Computed values

compound & system & functional & remark & BE(Si 2p3/2) relative to E_vac of the surface prior to adsorption (single-line experimental calibration) [eV] & Si 2p3/2 core-level shift with respect to the substrate line [eV] & initial-state Si 2p3/2 chemical shift referenced to the substrate signal [eV] & relaxation contribution to the Si 2p3/2 chemical shift with respect to the substrate peak [eV] \\
\hline
bare Si0.5Ge0.5(100) slab with surface dimers buckled in a p(2 × 2) pattern & surface Si atom (bonded to 2 Si and Ge, and to N of the adsorbate; 0.7 Å below the adsorbate-free surface's top heavy atom) beside intact adsorbed N2H4, coverage 0.82 per nm² & r2SCAN ΔSCF on r2SCAN+rVV10 geometries & one random arrangement of the alloy & 104.77 & 0.56 & 0.38 & 0.18 \\